Calculated properties

| Crystal | Case | Theory | Shortest intermolecular H···H contact (molecule to inhibitor) [angstrom] | Elevation of the precursor's Hf above the highest non-hydrogen atom of the undisturbed layer [angstrom] | Bader charge of the adsorbate [e] |
|---|---|---|---|---|---|
| clean W(110) | tetrakis(dimethylamido)hafnium adsorbed on a full inhibitor layer of benzenethiol (bound by PhSH → C6H5S* + ½ H2; 2.0 per nm²), A = 1.48 nm² per cell | r2SCAN+rVV10 | 2.17 | 4.0 | 0.01 |